Simulation summary

Compound & Symmetry & Functional & Remark & Ca$_5$Ir$_3$O$_{12}$–Ca$_5$Ir$_3$S$_{12}$ mixing energy (P$\bar{6}$2m endmembers as reference) [meV/atom] \\
\hline
Ca$_5$Ir$_3$S$_9$O$_3$ & P$\bar{6}$2m & vdW-DF-cx & doubtful: it includes the strain energy of another functional's geometry & 223.1 \\